r2SCAN+rVV10 predicts that one Ne atom in a-BN (sp²) (at one cell's bottleneck, in a ring of 9 B and 9 N atoms, centred 2.17 Å from the nearest atom of the undisturbed glass, closest contact Ne to N 2.36 Å) (remark: the glass is a bond-switching model) has a distance covered in the barrier-crossing hop of 5.0 Å, a maximum host-atom displacement between the endpoints of the migration step of 0.1 Å, an activation energy for that single hop out of the shallower well (coarser computational settings) of 0.51 eV and a saddle-point energy of that single hop relative to its lower-energy endpoint (lower-precision settings) of 0.55 eV.

r2SCAN+rVV10 predicts that one Kr atom in FSG (SiOF) with 7 at.% F (modeled as Si36F8O68) (at one cell's bottleneck, in a ring of 11 Si and 11 O atoms, centred 2.11 Å from the nearest atom of the undisturbed glass, closest contact Kr to O 2.88 Å) (remark: the glass is a bond-switching model) has a distance covered in the barrier-crossing hop of 8.8 Å, a maximum host-atom displacement between the endpoints of the migration step of 0.8 Å, an activation energy for that single hop out of the shallower well (coarser computational settings) of 1.05 eV and a saddle-point energy of that single hop relative to its lower-energy endpoint (lower-precision settings) of 1.23 eV.

r2SCAN+rVV10 gives one HF molecule in organosilicate glass (SiCOH) with CH3/Si = 2/3 (Si27C18O45H54 model) (at one cell's bottleneck, centred 2.43 Å from the nearest atom of the undisturbed glass, closest contact H to H 2.20 Å) (remark: the glass is a bond-switching model; a lower path may be missing) a distance covered in the barrier-crossing hop of 2.0 Å, a maximum host-atom displacement between the endpoints of the migration step of 0.5 Å, an activation energy for that single hop out of the shallower well (coarser computational settings) of 0.05 eV and a saddle-point energy of that single hop relative to its lower-energy endpoint (lower-precision settings) of 0.10 eV.

r2SCAN+rVV10 gives one Cl2 molecule in amorphous SiOCN with 11% H (modelled as Si40O40N18C10H14) (at one cell's bottleneck, in a ring of 8 Si, 1 C, 2 N and 5 O atoms, centred 2.14 Å from the nearest atom of the undisturbed glass, closest contact Cl to H 2.41 Å) (remark: the glass is a bond-switching model; for the intact gas, which may also react with the glass) a distance covered in the barrier-crossing hop of 4.2 Å, a maximum host-atom displacement between the endpoints of the migration step of 0.2 Å, an activation energy for that single hop out of the shallower well (coarser computational settings) of 0.40 eV and a saddle-point energy of that single hop relative to its lower-energy endpoint (lower-precision settings) of 0.93 eV.

r2SCAN+rVV10 predicts that one Ar atom in hydrogenated amorphous silicon, with 10% H (modelled as H12Si108) (at one cell's bottleneck, in a ring of 16 Si atoms, centred 1.36 Å from the nearest atom of the undisturbed glass, closest contact Ar to H 2.23 Å) (remark: a learned potential made the glass) has a distance covered in the barrier-crossing hop of 5.7 Å, a maximum host-atom displacement between the endpoints of the migration step of 0.3 Å, an activation energy for that single hop out of the shallower well (coarser computational settings) of 1.62 eV and a saddle-point energy of that single hop relative to its lower-energy endpoint (lower-precision settings) of 1.83 eV.

r2SCAN+rVV10 predicts that one CO2 molecule in densified glassy SiO2 (at one cell's bottleneck, in a ring of 9 Si and 9 O atoms, centred 1.87 Å from the nearest atom of the undisturbed glass, closest contact O to O 2.25 Å) (remark: the glass is a bond-switching model) has a distance covered in the barrier-crossing hop of 2.7 Å, a maximum host-atom displacement between the endpoints of the migration step of 0.6 Å, an activation energy for that single hop out of the shallower well (coarser computational settings) of 0.62 eV and a saddle-point energy of that single hop relative to its lower-energy endpoint (lower-precision settings) of 1.88 eV.

r2SCAN+rVV10 predicts that one H2 molecule in amorphous GeS2 network (at one cell's bottleneck, in a ring of 9 Ge and 8 S atoms, centred 2.37 Å from the nearest atom of the undisturbed glass, closest contact H to S 2.49 Å) (remark: a learned potential made the glass; the top is approximate, as no saddle converged) has a distance covered in the barrier-crossing hop of 4.4 Å, a maximum host-atom displacement between the endpoints of the migration step of 0.3 Å, an activation energy for that single hop out of the shallower well (coarser computational settings) of 0.12 eV and a saddle-point energy of that single hop relative to its lower-energy endpoint (lower-precision settings) of 0.34 eV.

r2SCAN+rVV10 predicts that one CO molecule in amorphous SiN:H containing 20 at.% hydrogen (modeled as Si44N62H26) (at one cell's bottleneck, in a ring of 6 Si and 6 N atoms, centred 0.84 Å from the nearest atom of the undisturbed glass, closest contact C to H 1.89 Å) (remark: the glass is a bond-switching model; for the intact gas, which may also react with the glass) has a distance covered in the barrier-crossing hop of 6.7 Å, a maximum host-atom displacement between the endpoints of the migration step of 0.9 Å, an activation energy for that single hop out of the shallower well (coarser computational settings) of 1.23 eV and a saddle-point energy of that single hop relative to its lower-energy endpoint (lower-precision settings) of 3.34 eV.

r2SCAN+rVV10 predicts that one CO2 molecule in organosilicate glass (SiCOH) with CH3/Si = 1 (Si22C22O33H66 model) (at one cell's bottleneck, centred 1.13 Å from the nearest atom of the undisturbed glass, closest contact O to H 2.30 Å) (remark: the glass is a bond-switching model) has a distance covered in the barrier-crossing hop of 5.6 Å, a maximum host-atom displacement between the endpoints of the migration step of 3.0 Å, an activation energy for that single hop out of the shallower well (coarser computational settings) of 0.02 eV and a saddle-point energy of that single hop relative to its lower-energy endpoint (lower-precision settings) of 0.76 eV.

r2SCAN+rVV10 predicts that one Kr atom in hydrogenated amorphous silicon carbonitride (SiCN:H) with 39% H (modelled as Si36N22C28H54) (at one cell's bottleneck, centred 1.09 Å from the nearest atom of the undisturbed glass, closest contact Kr to H 2.51 Å) (remark: the glass is a bond-switching model) has a distance covered in the barrier-crossing hop of 4.8 Å, a maximum host-atom displacement between the endpoints of the migration step of 1.9 Å, an activation energy for that single hop out of the shallower well (coarser computational settings) of 0.84 eV and a saddle-point energy of that single hop relative to its lower-energy endpoint (lower-precision settings) of 1.06 eV.

r2SCAN+rVV10 gives one CO molecule in amorphous SiBCN (hydrogen content 8 at.%, cell composition Si28B24N54C8H10) (at one cell's bottleneck, in a ring of 8 Si, 3 B and 11 N atoms, centred 2 Å from the nearest atom of the undisturbed glass, closest contact O to H 2.20 Å) (remark: the glass is a bond-switching model; for the intact gas, which may also react with the glass) a distance covered in the barrier-crossing hop of 6.1 Å, a maximum host-atom displacement between the endpoints of the migration step of 0.1 Å, an activation energy for that single hop out of the shallower well (coarser computational settings) of 1.38 eV and a saddle-point energy of that single hop relative to its lower-energy endpoint (lower-precision settings) of 1.42 eV.

r2SCAN+rVV10 predicts that one Ar atom in PSG with a 1:8 P:Si atomic ratio (modeled as Si32P4O74) (at one cell's bottleneck, in a ring of 8 Si, 2 P and 10 O atoms, centred 2.11 Å from the nearest atom of the undisturbed glass, closest contact Ar to O 2.81 Å) (remark: the glass is a bond-switching model) has a distance covered in the barrier-crossing hop of 5.5 Å, a maximum host-atom displacement between the endpoints of the migration step of 0.4 Å, an activation energy for that single hop out of the shallower well (coarser computational settings) of 0.96 eV and a saddle-point energy of that single hop relative to its lower-energy endpoint (lower-precision settings) of 1.23 eV.